A surface O atom (bonded to 2 Zn, and to Al of the adsorbate; 0.2 Å below the adsorbate-free surface's top heavy atom) beside the adsorbed product of the step O-AlCl2* + H2O → O-AlCl(OH)* + HCl (earlier: AlCl3 monomer binds at O-H and loses Cl as HCl) on amorphous InGaZnO4 with 6.9 OH per nm² (coverage 0.86 per nm²) was studied in r2SCAN+rVV10 (remark: one small patch, and a learned potential made the glass; the surface is metastable, as it has a lower form; the product may have lower forms), where its O-Zn bond length (min) equals 1.93 Å, its maximum bond distance r_max(O–Zn) equals 1.94 Å and its surface–adsorbate O–Al bond length equals 1.73 Å.